Computed values

compound, system, method, "Rh 3d5/2 binding energy (referenced to the Fermi level, calibrated to one measured line) [eV]", Rh 3d5/2 binding energy shift relative to the substrate peak [eV]
uncovered (111) face of rhodium, "surface Rh atom (bonded to 9 Rh, and to S of the adsorbate; 0.1 Å above the adsorbate-free surface's top heavy atom; one of 2 alike) beside intact adsorbed SO2, 1.01 nm⁻² coverage", PBEsol ΔSCF on r2SCAN+rVV10 geometries, 307.03, -0.19